First-principles data

| formula | space group | system | theory | result |
|---|---|---|---|---|
| intermetallic WMo2Ni2 | C2/m | +1% uniaxial strain along [100] | PET-OMat-S (machine-learned potential) | E_strain 1.220 meV/atom; σ (uniaxial, tension positive) 2.784 GPa |
| tantalum niobium molybdenum phosphide (TaNbMo4P6) | Cm | -3% biaxial strain in the (100) plane | DFT-r2SCAN | E_strain 37.09 meV/atom; ⟨σ∥⟩ (tension positive) -13.52 GPa |